{"formula": "MgBeSi₂N₄", "sg": "Pmn2₁, orthorhombic", "xc": "r2SCAN", "electronic part of the relative permittivity at the r²SCAN level": 4.19}